{"compound": "Mg2Ag3Ga3", "space_group": "Pmmm", "method": "r2SCAN", "V/N [Å³ per atom]": 17}
{"compound": "ZnNiGeO4", "space_group": "Imma", "system": "ion: O, by: vacancy, directions: 3", "method": "r²SCAN+U (on a learned potential's structures, which DFT didn't relax again where its forces were small, with any size correction from that potential's own relaxations)", "remark": "here with no correction for the supercell's size", "oxygen vacancy migration energy for three-dimensional diffusion [eV]": 1.27}
{"compound": "PrCoC2", "space_group": "Cc", "system": "neutral C vacancy, C-rich", "method": "r2SCAN", "E_f [eV]": 1.7}
{"compound": "Hf5NiSn3", "space_group": "P63/mcm", "system": "(11-20) surface, no spin", "method": "LDA", "work function φ [eV]": 4.4}
{"compound": "chalcopyrite copper aluminum disulfide", "space_group": "I-42d", "method": "r²SCANh", "E_form [eV/atom]": -1.0}
{"compound": "KCuTe", "space_group": "P4/nmm", "system": "neutral Cu vacancy", "method": "r²SCAN+rVV10", "net magnetic moment of the vacancy supercell relative to the pristine supercell [Bohr magnetons]": 0.00}
{"compound": "U8TiSb8Te7", "space_group": "I4mm", "method": "r²SCAN+rVV10", "remark": "the magnetic order is undecided", "net spin moment [μB per atom]": 1.1}
{"compound": "BaZrTe3", "space_group": "Pnma", "method": "HSE06", "calculated smallest direct gap [eV]": 0.35, "calculated band gap in the presence of spin-orbit coupling [eV]": 0.20}